Calculated properties

Task: estimate the rev-vdW-DF2//r²SCAN+rVV10 result for the reaction Cu* + Cl* + 2 PEt3(g) → Cu vacancy + CuCl(PEt3)2(g) at a top Cu atom (originally bonded to 3 Cl) on CuCl(110) (1.60 nm² cell) (remark: not checked against measurements; the whole slab distorted, so it may not be the real surface).
Answer: overall reaction energy, normalized per atom removed -0.72 eV

Q: What does HSE06 on r²SCAN geometries give for an O atom (bonded to 2 In and 1 Ga; 3.11 Å from the defect) at an O vacancy with one H 2.3 Å away (charge -1; as H on metal; the missing O was bonded to 4 In; the metals nearest to the vacant site are Ga at 1.6 Å, In at 2.2 Å, In at 2.3 Å, In at 2.6 Å and In at 3.7 Å) in amorphous In-Ga oxide (In:Ga = 3:1) (remark: such values missed their lab check; a learned potential made the glass; it may ionize in a larger cell; metals trap two of the electrons, and in HSE06 such forms are almost never as stable as charge +1)?
A: The nuclear quadrupole coupling constant C_Q of ¹⁷O is 5.53 MHz.

Q: What does HSE06 give for interstitial Ru in α-Al2O3 (R-3c) (charge 0, spin 1, about S6 symmetry, nucleus: Ru with 2 Al at 2.20 Å and 6 O at 2.22 Å, part of the defect and with the most spin) (remark: transition-metal guests' couplings missed their lab check; the ground state is unsure; the orbital term is left out, and may be large)?
A: The isotropic hyperfine coupling constant a_iso for ruthenium-101 is 118 MHz and the ¹⁰¹Ru uniaxial hyperfine parameter (A∥ − A_iso)/2 is 5.62 MHz.

Task: estimate the PBEsol result for wurtzite ZnO with Li on 4.17% of the cation sites and compensating vacancies on 2.08% of the O sites (stress-free, Zn46Li2O47 SQS supercell, one configuration, monodomain) (remark: not checked against measurements).
Answer: stiffness tensor element c11 187 GPa, stiffness tensor element c12 114 GPa, stiffness tensor element c13 100 GPa, stiffness tensor element c33 196 GPa and stiffness tensor element c44 33 GPa

Q: What does r²SCAN+rVV10 give for polar orthorhombic (Pca21) ZrO2 with In on 6.25% of the cation sites and compensating vacancies on 1.56% of the O sites ((001) film at +2% biaxial strain, one quasi-random Zr30In2O63 cell, uniform polarization reversal through the tetragonal structure) (remark: not checked against measurements; the path passes a structure below both polar states; the tetragonal structure is no minimum here, so the path may pass by others)?
A: The polarisation switching barrier is 29.2 meV per formula unit.

Task: estimate the TASK on r²SCAN+rVV10 geometries result for a ferroelectric Pca2_1 Hf0.5Zr0.5O2(111) film sandwiched between Ru(0001) electrodes under short-circuit conditions (6 cation planes, ordered alloy, hcp Ru strained to fit the film, single-domain abrupt model, P vs cubic fluorite, top-interface electrode layer of Pt instead of Ru, P↓ away from the top) (remark: the same calculation in HSE06 missed its lab check).
Answer: n-type Schottky barrier with polarisation pointing away from the interface 2.78 eV, n-type SBH (polarization into the interface) 2.43 eV, hole barrier Φh at the interface with negative bound polarization charge 2.54 eV and hole Schottky barrier height with polarization pointing toward the interface 2.88 eV

Q: What does r²SCAN+rVV10 give for a C atom (in C2H3O2; bonded to 2 O and C) of reacted acetic acid (split into C2H3O2 (on Zn) and H (on O)) on hydroxylated wurtzite ZnO(10-10) with 3.0 terminal OH, 3.0 bridging OH and 3.0 H2O per nm² (at a coverage of 0.75/nm²) (remark: other products may be lower)?
A: The minimum C–O bond length is 1.26 Å, the maximum bond distance r_max(C–O) is 1.27 Å, the C-C bond distance is 1.51 Å and the height along the surface normal, measured from the adsorbate-free slab's topmost heavy atom is 0.9 Å.

Task: estimate the r2SCAN result for interstitial H near the Al2O3/Ge(001) interface (2.2 Å into the amorphous Al2O3 from interface 2, the lower (001) face of Ge against Al2O3, bonded to 1 O at charge +1, bonded to 1 O at charge -1, Fermi level at the VBM of Ge, against H2 molecules) (remark: one site in one model; the H stays a proton, with its electrons on the stack's own atoms; not checked against measurements).
Answer: formation energy (q = 0) 0.06 eV and formation energy (q = -1) 0.05 eV

Q: What does DD-RSH-CAM give for a Se dopant on an O site in rhombohedral YOF (R-3m)?
A: The distance between Se and its nearest neighbor Y in the -1 charge state is 2.59 Å, the off-centre displacement of the Se atom at charge -1 is 0.49 Å, the distance between Se and its nearest neighbor Y in the -2 charge state is 2.60 Å, the off-centre displacement of the Se atom at charge -2 is 0.50 Å, the distance between Se and its nearest neighbor Y in the -3 charge state is 2.62 Å and the off-centre displacement of the Se atom at charge -3 is 0.51 Å.

Task: estimate the harmonic transition-state theory on RPBE//rev-vdW-DF2 result for the surface dissociation step Ru(C2H5)Cl(CO)3* + * → Ru(C2H4)Cl(CO)3* + H* on Al/Ru-terminated RuAl(110) (remark: a ligand is bound by another atom than usual).
Answer: log10(k1/s⁻¹), forward step, T = 200 °C -4.7, log10(k1/s⁻¹), forward step, T = 300 °C -1.7, log10(k1/s⁻¹), forward step, T = 400 °C 0.3 and lg(k_rev/s⁻¹) at 300 °C, site-normalised, unit coverages -3.9

Q: What does HSE06 ΔSCF on r²SCAN geometries give for a Ga atom (neighbours O at 1.89, 1.96, 1.98 and 2.08 Å; H at 1.63 Å; nearest metal Ga at 2.96 Å; 1.63 Å from the defect) at an O vacancy with one H 3.9 Å away (charge -1; as H on metal; the missing O was bonded to 1 Ga and 3 Zn; the metals nearest to the vacant site are Zn at 1.5 Å, Zn at 1.6 Å, Zn at 1.8 Å, Zn at 2.0 Å and Zn at 3.3 Å) in amorphous gallium zinc oxide with an atomic Ga:Zn ratio of 1:2 (remark: not checked against measurements; a learned potential made the glass; metals trap two of the electrons, and in HSE06 such forms are almost never as stable as charge +1; without the cell's charged background, about 0.2 eV higher per unit of positive charge)?
A: The ΔEB(Ga 2p) with respect to the pristine-film Ga average is 0.02 eV.

Q: What does LC-ωPBE-D3(BJ)/SMD//B3LYP-D4 give for the aqueous cleavage of the Si-N bond of Si(NH2)3-N(CH3)SiH3 (a cluster model of SiCN) by HF with H3O⁺ (3 further explicit waters, etchant at 1 mol/L, its parts already together, associative path) (remark: this method missed its lab check; in ωB97M-V/SMD it lies below a neighboring minimum, so is no barrier from that side)?
A: The Gibbs energy of the hydrogen-transfer transition state TS5 referenced to infinitely separated reactants at 25 °C is -132.3 kJ/mol.

Task: estimate the ωB97X-D3(BJ) result for the gas-phase ligand-exchange reaction SnCl2 + BBr3 → SnBrCl + BBr2Cl.
Answer: relative entropy ΔS of the singlet TS in step 1 of 2 at 298 K and 1 bar (separated reactants as zero) -166.3 J/(mol K) and zero-point correction to the barrier measured from the separated reactants for step 1 of 2 on the singlet pathway 0.6 kJ/mol

Task: estimate the HSE06 result for a native O interstitial in monoclinic Ga2O3 (spin state with total moment 0 μB for defect charge 0 and 1 μB for defect charge -1, metastable form of the defect at charge 0) (remark: one charge is never the lowest (negative U); one vibration describes it poorly; such values missed their lab check).
Answer: Huang–Rhys factor for lattice relaxation after the charge-state change -1 → 0, evaluated in charge state 0 79, effective vibrational quantum ħΩ at charge 0 along the generalized coordinate Q between charge states 0 and -1 33 meV and effective vibrational quantum ħΩ at charge -1 along the generalized coordinate Q between charge states 0 and -1 34 meV

Q: What does ωB97M-V/SMD//B3LYP-D4 give for the aqueous cleavage of the Si-O bond of Si(CH2CH2CF3)(OH)2-OSiH3 (a cluster model of a low-k film or a silane's monolayer) by acid hydrolysis with H3O⁺ (3 further explicit waters, etchant at 1 mol/L, associative path) (remark: this method missed its lab check; the change with temperature is unreliable; probably too high, as the hydronium must stay beside the bond)?
A: The Gibbs free energy of activation ΔG‡ at 80 °C for the greatest climb from the reactants or any previously reached minimum is 109.8 kJ/mol, the log₁₀(k_TST/s⁻¹) per bond (80 °C, [etchant] = 1 M) is -3.4, the Gibbs free energy of activation ΔG‡ at 160 °C for the greatest climb from the reactants or any previously reached minimum is 128.0 kJ/mol and the log₁₀(k_TST/s⁻¹) per bond (160 °C, [etchant] = 1 M) is -2.5.

Task: estimate the r²SCAN+rVV10 result for Cl-covered Co(0001) at a coverage of 14.3 Cl atoms/nm², starting from the clean surface (simulation cell with a 0.63 nm² cross-section parallel to the surface) (remark: a rebuilt layer, which a real surface needn't reach).
Answer: average Bader atomic charge before the modification, for lifted surface Co bonded to 4 of the added Cl -0.02 e and post-modification mean Bader charge, lifted surface Co bonded to 4 added Cl 1.22 e

Task: estimate the r²SCAN+rVV10 result for a loss peak (mostly the O-H stretch of OH bonded to Si) in the infrared difference spectrum (after less before, reacting groups only, field normal to the surface, 20 cm-1 line width) of the step O-SiH2I* + H2O → O-SiH2(OH)* + HI (earlier: SiH2I2 binds at O-H and loses I as HI) on α-cristobalite SiO2(101) with 4.9 single silanols per nm² (1.6 nm² cell) (remark: such values missed their lab check in r2SCAN+rVV10; the product may have lower forms).
Answer: harmonic wavenumber 3838 cm⁻¹

Task: estimate the r²SCAN+rVV10 + transition-state theory with a kT/h prefactor result for a dangling bond of Si3≡Si• type near the Si(001)/SiO2 interface (model 3) (0.8 Å into the Si from interface 2, total charge 0, reaction: Si• + HCl → Si-Cl + H) (remark: one path at one site in one model; the released atom ends up bonded, not free; may include a change elsewhere in the stack; not checked against measurements).
Answer: log10 of the backward rate constant in s⁻¹, including ZPE correction, at 125 °C -0.1 and log10 of the backward rate constant in s⁻¹, including ZPE correction, at 400 °C 5.5

Q: What does HISS give for a missing N atom complexed with a Hf dopant on an Al site in wurtzite AlN (P6_3mc) (M_tot = 1 μ_B at q = +3, M_tot = 0 μ_B at q = +2) (remark: the pair isn't bound at some charges; such values missed their lab check)?
A: The emission linewidth at 0 K for electron capture by the +3 charge state is 0.48 eV.

Task: estimate the r²SCAN+rVV10 with HSE06 band edges result for a S dopant on a Se site in rock-salt PbSe (Fm-3m) (best-case growth conditions for incorporation, μ_S = 0 eV and μ_Se = 0 eV with the elemental standard states as zero) (remark: not checked against measurements).
Answer: defect formation energy ΔHD,q (q = 0, EF = EV) 0.03 eV and E_form (EF at midgap) 0.03 eV

Task: estimate the RPBE on r²SCAN geometries result for Mn migration by the interstitial mechanism in Ti2CN (I41/amd) (an ordered alloy) (remark: not checked against measurements).
Answer: migration barrier Em (∥ [100]) 0.22 eV, migration energy for three-dimensional diffusion 0.96 eV and transition-state solution energy of Mn, highest saddle, vs. elemental bulk Mn 6.38 eV

Task: estimate the B3LYP-D4/C-PCM with 12 explicit outer waters result for aqueous [Pt(SO4)(OH)2(H2O)3] (octahedral, singlet, ligand bound by 1 sulfuryl O; ligand, in any protonation state: sulfate).
Answer: mean Pt–ligand bond length via the sulfuryl O donors 2.020 Å, Pt–O(H) bond length (avg.) 1.980 Å, ⟨r(Pt–OH2)⟩ 2.059 Å, number of H-bonds donated to outer-shell waters 5 and number of H-bonds accepted by the solute from the outer waters 5

Q: What does LAK on r²SCAN geometries give for an O atom (bonded to 2 Ga and 1 Zn; 3.51 Å from the defect) at interstitial H (charge +1; as a hydroxyl; nearest metals Ga at 2.4 Å, Zn at 2.6 Å, Ga at 2.7 Å, Ga at 3.3 Å and In at 3.4 Å) in In-Ga-Zn oxide (amorphous, 1:2:1 metal atomic ratio) (remark: such values missed their lab check; a learned potential made the glass)?
A: The nuclear quadrupole coupling constant C_Q of ¹⁷O is 4.30 MHz.

Q: What does HISS give for C in an interstitial position in m-ZrO2 (spin state with total moment 1 μB for defect charge -3 and 0 μB for defect charge -4, metastable form of the defect at charge -4) (remark: one charge is never the lowest (negative U); the same atoms are lower as another defect; such values missed their lab check)?
A: The E(q = -3, Req of q = -4) − E(q = -3, Req of q = -3) is 1.60 eV, the Huang–Rhys factor for lattice relaxation after the charge-state change -4 → -3, evaluated in charge state -3 is 61, the effective vibrational quantum ħΩ at charge -3 along the generalized coordinate Q between charge states -3 and -4 is 23 meV, the E(q = -4, Req of q = -3) − E(q = -4, Req of q = -4) is 1.27 eV, the Huang–Rhys factor for lattice relaxation after the charge-state change -3 → -4, evaluated in charge state -4 is 51 and the effective vibrational quantum ħΩ at charge -4 along the generalized coordinate Q between charge states -3 and -4 is 21 meV.

Task: estimate the rev-vdW-DF2 with HSE06 band edges result for a Ca dopant on a Zn site in ordered Mg0.25Zn0.75Se (P-43m) (chemically ordered alloy, elemental reservoirs (Δμi = 0 for all species)) (remark: not converged with the cell's size; not checked against measurements).
Answer: E_form (EF at midgap) -1.62 eV and energetically most favorable charge state, Fermi level halfway between VBM and CBM 0.00 e

Task: estimate the PBE0-D3(BJ) on r²SCAN+rVV10 geometries result for the reaction Zr-O + NH3 → Zr-NH2 + H-O of one molecule with one Zr-O bond in vitreous Zr2Al2O7 (for one 2.02 Å bond chosen as representative, with 7 O around the Zr under attack and 1 Al plus 2 Zr around the leaving O, at 106° and 121° to the bond) (remark: barely checked against measurements; a learned potential made the glass; other bonds change too; probably about 0.2 eV too low, to judge by coupled cluster on molecules; the search is unsure in glasses with a metal; the attacked bond doesn't fully break; includes a lasting rearrangement of the glass).
Answer: energy of the transition state with respect to the separated reactants (free molecule and glass) 3.05 eV

Q: What does HSE06 (partly with r²SCAN force constants) + T-matrix and Boltzmann transport give for Sb on Se's site in zinc-blende ZnSe (F-43m) (charge -1, no free-carrier scattering) (remark: the same calculation in r2SCAN missed its lab check on dopants that give free carriers; the defect's scattering is probably a little low; the change in the bonds probably reaches beyond the atoms calculated)?
A: The lattice thermal conductivity (LTC) with 1 × 10^17 defects/cm^3 at room temperature is 17.5 W/(m·K), the lattice thermal conductivity at room temperature for a defect concentration of 1 × 10¹⁸ cm⁻³ is 17.5 W/(m·K), the 300 K lattice thermal conductivity at a defect density of 1E19 cm-3 is 17.2 W/(m·K), the 300 K lattice thermal conductivity at a defect density of 1E20 cm-3 is 15.0 W/(m·K) and the κ_lat(300 K) at a defect concentration of 1×10²¹ cm⁻³ is 9.16 W/(m·K).

Task: estimate the BEEF-vdW on rev-vdW-DF2 geometries result for an ordered monolayer of the sulfonic acid C10H5F17O3S (R-SO3H → RSO3* + ½ H2, R = 1H,1H,2H,2H-perfluorodecyl) on adsorbate-free Ta(110) surface (2-molecule cell, 3.72 molecules/nm²) (remark: this kind of calculation missed its lab check; such changes were mostly too negative).
Answer: overlayer-induced change in work function ΔW -1.10 eV

Q: What does optB88-vdW//rev-vdW-DF2 give for decomposition of adsorbed CHCHCHCHCCH to adsorbed CHCHCH and adsorbed CHCCH on Hf/N-terminated HfN(100) (remark: not checked against measurements)?
A: The ΔEr (each adsorbed species calculated separately) is 0.40 eV.

Task: estimate the r²SCAN molecular dynamics result for one impact of a neutral 25 eV Ar atom on adsorbate-free MgO(100) (normal incidence (polar angle 0°), impact parameter 0.1 Å to the highest atom (O), 0.09 Å to top O and 0.10 Å to Mg 2.1 Å below the top, slab temperature 0 K) (remark: the total energy wasn't well conserved; one trajectory, not a mean).
Answer: max. recoil energy (target Mg atoms) 9.20 eV and max. recoil energy (target O atoms) 6.88 eV

Q: What does RPBE//rev-vdW-DF2 give for COOH adsorbed on the (0001) surface of ruthenium precovered with 2.9 tmm per nm² (1.02 nm² cell, tmm: trimethylenemethane) (remark: the same calculation in rev-vdW-DF2 missed its lab check on clean surfaces)?
A: The formation energy referenced to gas-phase H2O, CH4 and H2 is 2.80 eV and the change in adsorbate binding energy from the clean surface (positive = weakened, negative = strengthened) is 0.93 eV.

Q: What does ωB97M-V/C-PCM//B3LYP-D4 give for the aqueous cleavage of the Ti-O bond of TiF3-OTi(OH)3 (a cluster model of TiO2) by HCl (3 further explicit waters, etchant at 1 mol/L, its parts already together, a path on which the metal first binds the new group) (remark: this method missed its lab check; a structure keeps a stray imaginary mode; includes the metal's uptake of water; the metal may hold too few waters; forms with a further bridge, which can be much lower, were left out)?
A: The Gibbs free energy change at 25 °C from the separated reactants to the second intermediate, with the bond intact and a new non-water ligand on the metal center is -42.4 kJ/mol.